Simulation summary

PBE0-D3(BJ)/SMD//B3LYP-D4 run on Ge–O bond cleavage in Ge(OGeH3)(OH)2-OGeH3 (a cluster model of GeO2) by OH⁻ in aqueous solution, 3 further explicit waters, etchant at 1 mol/L, associative path (remark: this method missed its lab check) finished: Gibbs energy barrier at 25 °C (largest rise from the reactants or any minimum reached first) = 36.6 kJ/mol, log10 of the Eyring rate per bond in s⁻¹ (25 °C, 1 mol/L of etchant) = 6.4
ωB97M-V/C-PCM//B3LYP-D4 run on rupture of the Si–N linkage of Si(NH2)(OH)2-NH2, a molecular model of silicon nitride, by F⁻ together with NH4⁺ in aqueous medium, 3 further explicit waters, etchant at 1 mol/L, its parts already together, an alternative to the lowest path found, associative path (remark: this method missed its lab check; ωB97M-V's Si-N barriers are far below those from measured etch rates) finished: Gibbs energy barrier at 25 °C (largest rise from the reactants or any minimum reached first) = 57.9 kJ/mol
ωB97M-V/SMD//B3LYP-D4 with no outer waters run on [Co(C2H3O2)2(H2O)4](aq) + C2H3O2⁻(aq) ⇌ [Co(C2H3O2)3(H2O)3]⁻(aq) + H2O, ligand, in any protonation state: acetate (remark: this method missed its lab check; the method's mean absolute error on like measurements is 9.3 log units) finished: log10 of the binding constant at 25 °C = 4.1, standard Gibbs energy of reaction at 25 °C = -23.2 kJ/mol
r2SCAN molecular dynamics run on initially bare Cu(111), after adding 9.1 Cl per nm², one impact of a neutral 15 eV Ar atom, incident along the normal, on a line that passes 0.84 Å from Cl 1.6 Å above the top and 0.17 Å from Cu 0.4 Å below the top, slab at 0 K, depths below the host's highest atom, negative above it (remark: one trajectory, not a mean) finished: depth of the projectile (at 1.3 fs) = -5.16 Å, depth of the projectile (at 8.9 fs) = -4.51 Å, depth of the projectile (at 16.6 fs) = -3.86 Å, depth of the projectile (at 24.9 fs) = -3.22 Å, depth of the projectile (at 31.1 fs) = -2.86 Å, depth of the projectile (at 38.7 fs) = -2.57 Å
rev-vdW-DF2 run on CH2N adsorbate on the silicon-terminated (110) face of Mo3Si already covered by 17.7 additional silicon atoms per square nanometer, 1.35 nm² cell (remark: this method missed its lab check on clean surfaces; the surface itself rearranges; the layer rearranges into a higher form than its reference, and a lower one may exist; the search may have missed a lower arrangement of the layer) finished: formation energy (against CH4(g), NH3(g) and H2(g)) = 0.91 eV, change in adsorption energy from the clean surface (positive if weaker) = -0.06 eV
DFT (r2SCAN) run on InGaZnO4 in the amorphous phase, Ga atom (bonded to 4 O; 3.94 Å from the defect) at an O vacancy with one H 2.3 Å away (charge -1; as H on metal; the missing O was bonded to 3 In and 1 Ga; the metals nearest to the vacant site are In at 1.9 Å, In at 1.9 Å, Ga at 2.1 Å, In at 2.6 Å and Ga at 3.6 Å) (remark: such values missed their lab check; a learned potential made the glass; it may ionize in a larger cell; metals trap two of the electrons, and in HSE06 such forms are almost never as stable as charge +1) finished: quadrupole coupling C_Q of ⁷¹Ga = -15.8 MHz, field-gradient asymmetry η = 0.80
r2SCAN molecular dynamics run on GaSb in F-43m, antimony recoil atom, bonded to 4 Ga, 144-atom cell at 0 K, kicked along [0.75 0.4 1], 54° from pointing at a bonded neighbour, on a line that passes 1.4 Å from the Sb atom 4.1 Å ahead, one trajectory after a recoil of 14.3 eV finished: number of vacant Ga sites left = 1, number of vacant Sb sites left = 0.00, number of atoms left out of place (interstitial, shifted or on another element's site) = 2, number of atoms that took a like atom's site = 0.00, final distance of the struck atom from its site = 5.1 Å
LAK on r2SCAN geometries run on amorphous 2:3:1 indium-gallium-zinc oxide, Zn atom (bonded to 4 O; 3.43 Å from the defect) at an O vacancy with one H 2.5 Å away (charge -1; as H on metal; the missing O was bonded to 2 Ga and 1 Zn; the metals nearest to the vacant site are Ga at 1.4 Å, Zn at 1.6 Å, Ga at 2.9 Å, Ga at 3.4 Å and Zn at 3.4 Å) (remark: such values missed their lab check; a learned potential made the glass; metals trap two of the electrons, and in HSE06 such forms are almost never as stable as charge +1; the sign means little, as η is near 1) finished: quadrupole coupling C_Q of ⁶⁷Zn = 21.4 MHz
transition-state theory on RPBE//r2SCAN+rVV10 run on OH-terminated a-SiO2, 4.1 OH/nm², etch step (*O)3SiF + HF(g) → (*O)2SiF2 + *OH (HF breaking the Si-O back bond), at a site where one Si atom starts bonded to F at 1.58, O at 1.60, O at 1.61, O at 1.63 Å, 1.45 nm² cell (remark: r2SCAN+rVV10 missed its lab check on barriers; one patch of a glass that a learned potential made; one site of one small amorphous model; the reference surface relaxed to a lower form; the surface is metastable, as it has a lower form) finished: log10 of the rate constant of crossing the barrier in s⁻¹ (from the adsorbed state, 25 °C) = -8.5
TASK run on near-interface N_O plus F in an a-HfO2/a-In2O3 stack, 0.6 Å into the amorphous In2O3 from interface 1 (remark: one site in one model; a metastable level in HSE06; the glass itself may hold the carrier; includes a wider rearrangement of the stack; its depth differs with its charge; the same calculation in HSE06 missed its lab check) finished: transition level above valence band of amorphous In2O3 (+1/0) = 1.32 eV, transition level above valence band of amorphous In2O3 (0/-1) = 1.04 eV
optB88-vdW//rev-vdW-DF2 run on the reaction CHCHCHC* + O* → CCHCHC* + OH* on Rh(100) (remark: not checked against measurements) finished: reaction energy (each species adsorbed separately) = -0.39 eV
hybrid DFT (HSE06) run on 2H-AlN, nearest-neighbor S_N–Ti_Al pair, charge +1, spin 1/2, about Cs symmetry, nucleus: Al with 4 N at 1.86 to 1.91 Å, 3.26 Å from the atom with the most spin, mean of 2 alike (remark: the isotropic part lacks core polarization) finished: isotropic ²⁷Al hyperfine coupling a = 4.79 MHz, axial ²⁷Al hyperfine coupling b (A∥ = a + 2b) = 0.76 MHz
rev-vdW-DF2 run on hydroxylated α-Al2O3(0001) surface with 15.3 bridging OH groups per nm², band of the rock of CH3 bonded to Si (the 2nd highest in wavenumber of 3 such; 2 modes per cell) at the reacting site before the step O-SiMe3* + TiCl4 → O-TiCl3* + SiMe3Cl (earlier: SiMe3(NMe2) binds at O-H and loses NMe2 as HNMe2), 1.4 nm² cell (remark: such values missed their lab check in r2SCAN+rVV10) finished: harmonic wavenumber (intensity-weighted mean) = 743 cm-1
PBEsol on r2SCAN geometries run on Mo in Im-3m, dissolved Cd (remark: the same calculation in r2SCAN missed its lab check on differences between solutes) finished: equilibrium activation energy of diffusion by vacancies, from its most stable site = 3.87 eV
hybrid DFT (HSE06) run on C in Fd-3m, As on C's site next to N on C's site, charge +1, spin 1/2, about Cs symmetry, nucleus: C with 4 C at 1.53 to 1.54 Å, 3.71 Å from the atom with the most spin, mean of 2 alike finished: principal ¹³C hyperfine value (smallest in size) = 11.3 MHz, principal ¹³C hyperfine value (middle in size) = 11.5 MHz, principal ¹³C hyperfine value (largest in size) = 15.3 MHz, core-polarization part of the isotropic ¹³C hyperfine coupling = -0.84 MHz
HSE06 on r2SCAN geometries run on amorphous 2:1:2 indium-gallium-zinc oxide, O atom (bonded to 2 In and 1 Ga; to 1 In, 1 Ga and 1 Zn without the defect; 1.88 Å from the defect) at an O vacancy (charge +2; the missing O was bonded to 2 In and 1 Ga; nearest metals Ga at 2.0 Å, In at 2.2 Å, In at 2.5 Å, Ga at 3.3 Å and Zn at 3.6 Å) (remark: such values missed their lab check; a learned potential made the glass; includes a lasting rearrangement of the glass) finished: quadrupole coupling C_Q of ¹⁷O = 5.42 MHz
harmonic transition-state theory on RPBE//rev-vdW-DF2 run on the reaction NiCp2* → Ni(Cp)* + (Cp)* on Ni/Si-terminated NiSi(111) precovered with 2.6 N(CH3)2 per nm², 1.54 nm² cell (remark: any barrier to entering the layer is left out; only an estimate, as no saddle converged; may be too fast, as any rise to the separated fragments isn't counted) finished: log10 of the reaction probability per collision from the gas (300 °C, if the layer doesn't block it) = -26.1
hybrid DFT (HSE06) run on c-Si, nearest-neighbor S_Si–Zn_Si pair, charge +1, spin 1/2, about Cs symmetry, nucleus: Si with 3 Si at 2.33 to 2.35 Å and 1 Zn at 2.34 Å, 3.97 Å from the atom with the most spin (remark: probably depends on the cell's size) finished: net spin on the atom (in its Voronoi cell) = 0.005 electrons, net s spin on the atom (in its PAW sphere) = -0.001 electrons, net p spin on the atom (in its PAW sphere) = 0.001 electrons, net d spin on the atom (in its PAW sphere) = 0.002 electrons
r2SCAN with a full core hole run on amorphous 4:2:3 indium-gallium-zinc oxide, O atom (neighbours Zn at 1.96 Å (which has 3 O), Zn at 2.00 Å (4 O), In at 2.16 Å (5 O), In at 2.20 Å (4 O); 2.58 Å from the defect) at an O vacancy (charge 0; the missing O was bonded to 2 In and 1 Zn; nearest metals In at 1.8 Å, Zn at 2.0 Å, In at 2.1 Å, In at 3.5 Å and Ga at 3.5 Å), 1 eV broadening, energy scale calibrated to ZnO's measured peak (remark: not checked against measurements; a learned potential made the glass) finished: peak cross-section of the O K-edge absorption (1st of 3 peaks) = 0.80 Mb, peak cross-section of the O K-edge absorption (2nd of 3 peaks) = 0.90 Mb, peak cross-section of the O K-edge absorption (3rd of 3 peaks) = 0.49 Mb
hybrid DFT (HSE06) run on monoclinic HfO2, nearest-neighbor Lu_Hf–Y_Hf pair, charge -1, spin 1/2, about C1 symmetry, nucleus: Hf with 7 O at 2.05 to 2.21 Å, 2.1 Å from the atom with the most spin (remark: this charge is never the stable one; the isotropic part lacks core polarization) finished: isotropic ¹⁷⁷Hf hyperfine coupling a = -21.3 MHz, axial ¹⁷⁷Hf hyperfine coupling b (A∥ = a + 2b) = -0.81 MHz
HSE06 (partly with r2SCAN force constants) + T-matrix run on zinc-blende InP in F-43m, Cl on P's site, neutral, Cl relaxed off the site, like an interstitial beside a vacancy (remark: not checked against measurements; rough, as an atom is too loosely held to be harmonic) finished: lowest resonant phonon-scattering frequency (sharp or broad, from the scattering phase shifts) = 1.1 THz
HSE06 ΔSCF on r2SCAN+rVV10 geometries run on bare GaN (10-10) substrate, F atom (bonded to Mo, and to Ga of the surface; F-Mo 2.10 Å, F-surface Ga 1.95 Å) of intact adsorbed MoF6, coverage 1.01 per nm² (remark: not checked against measurements) finished: core-level F 1s binding-energy shift (relative to F bonded to Mo in gaseous MoF6) = -2.97 eV
LAK on r2SCAN geometries run on a-InGaO (In:Ga = 3:1), Ga atom (bonded to 4 O; 3.72 Å from the defect) at an O vacancy holding one H (charge +1; as H on metal; the missing O was bonded to 3 In and 1 Ga; nearest metals In at 2.0 Å, In at 2.1 Å, Ga at 2.1 Å, In at 2.7 Å and Ga at 3.7 Å) (remark: such values missed their lab check; a learned potential made the glass; the sign means little, as η is near 1) finished: quadrupole coupling C_Q of ⁷¹Ga = 22.9 MHz
r2SCAN ΔSCF run on beta-Ga2O3, nearest-neighbor F_O–Zn_Ga pair, charge 0, on the O site with 3 Ga at 1.84 to 1.94 Å and the Ga site with 4 O at 1.84 to 1.87 Å, atom: Zn with 3 O at 1.87 to 1.90 Å and 1 F at 2.09 Å, part of the defect (remark: such values missed their lab check, which had only other elements) finished: core-level Zn 2p binding-energy shift (relative to Zn on Ga's site at charge -1) = 0.98 eV, initial-state part of the Zn 2p shift (relative to Zn on Ga's site at charge -1) = 1.22 eV, final-state (screening) part of the Zn 2p shift (relative to Zn on Ga's site at charge -1) = -0.24 eV